## PbHfO3 (P4mm)
DFT (PBEsol) results
remark: doubtful
c-axis lattice parameter: 4.173 angstrom

## ordered ZnSe₀.₈Te₀.₂ (I4̄m2), (100) in-plane biaxial strain of +1%
DFT (PBE) results
c-axis lattice parameter: 29.33 angstrom
calculated density: 5.104 g cm⁻³
mean nearest-neighbour distance: 2.518 angstrom
shortest Te–neighbor distance in the first coordination shell: 2.636 angstrom
distance from Te to its farthest first-shell neighbor: 2.644 angstrom
strain along the (100) plane normal: -0.666 %